When 1L-MoSe₂ on 1L-WSe₂ (R-type, AbA BcB) (sites lettered from the bottom, anions in capitals, strained to a common lattice, in an applied vertical field D/ε0, positive upward, atoms held fixed) is calculated with r2SCAN+rVV10 (remark: not checked against measurements), the out-of-plane electronic polarizability per area over ε0 (slope of the potential step against the field) is 11.10 Å. When an Ab Bc-stacked BN bilayer at 0° twist (sites lettered from the bottom, anions in capitals, in an applied vertical field D/ε0, positive upward, atoms held fixed) is calculated with r2SCAN+rVV10 (remark: not checked against measurements), the out-of-plane electronic polarizability per area over ε0 (slope of the potential step against the field) is 4.12 Å. When 4 ML WS₂ with layer sequence (AbA)(BcB)(CaC)(AbA) (sites lettered from the bottom, anions in capitals, in an applied vertical field D/ε0, positive upward, atoms held fixed) is calculated with DFT (LDA) (remark: not checked against measurements), the out-of-plane electronic polarizability per area over ε0 (slope of the potential step against the field) is 20.72 Å. We ran r2SCAN+rVV10 on a 3-layer MoSe₂ slab with the stacking sequence AbA BcB AbA (sites lettered from the bottom, anions in capitals, in an applied vertical field D/ε0, positive upward, atoms held fixed) (remark: not checked against measurements) and found that its out-of-plane electronic polarizability per area over ε0 (slope of the potential step against the field) is 16.73 Å. When a CuInP2S6-type monolayer of CuInP2Se6 in its polar form (the polar form is taken with its dipole pointing up, in an applied vertical field D/ε0, positive upward, atoms held fixed) is calculated with r2SCAN+rVV10 (remark: not checked against measurements), the out-of-plane electronic polarizability per area over ε0 (slope of the potential step against the field) is 5.49 Å. We ran rev-vdW-DF2 on a 3-layer MoS₂ slab with the stacking sequence AbA BcB AbA (sites lettered from the bottom, anions in capitals, in an applied vertical field D/ε0, positive upward, atoms held fixed) (remark: not checked against measurements) and found that its out-of-plane electronic polarizability per area over ε0 (slope of the potential step against the field) is 15.69 Å.